compound  space group  method  remark  calculated onset energy in excess of the band gap E$_g$ [eV]  optical absorption edge at 10 μm⁻¹ (direct transitions only) [eV]  absorption coefficient at 589 nm from direct transitions [per μm]  maximum theoretical PV efficiency for a 0.5-micrometer-thick absorber (direct absorption only) [%]
tetragonal RbLi₂VSe₄  No. 121  r2SCAN+rVV10 shifted to the HSE06 gap  -  0.01  2.16  8.1  25.6
monoclinic BaTlInAs$_2$  C2/m  r2SCAN+rVV10 shifted to the HSE06 gap  -  0.67  1.51  26  4.2
orthorhombic CdAs$_2$  Pna2$_1$  r2SCAN+rVV10 shifted to the HSE06 gap  -  0.10  2.04  12  26.4
K3Bi2PuTe6  C2/m  r2SCAN+rVV10 shifted to the HSE06 gap  -  0.47  3.30  0.00  6.4
orthorhombic SrHoCuS$_3$  Cmcm  r2SCAN shifted to the HSE06 gap  4f levels left out  0.70  4.03  0.00  5.1
orthorhombic LiAlB$_{14}$  Imma  r2SCAN shifted to the HSE06 gap  -  1.06  3.80  0.00  3.7
Ag2BiScSe4  P2/m  r2SCAN shifted to the HSE06 gap  -  0.89  2.13  8.4  11.6
monoclinic K$_2$TlRhCl$_8$  P2/m  r2SCAN+rVV10 shifted to the HSE06 gap  -  0.17  3.28  0.00  9.5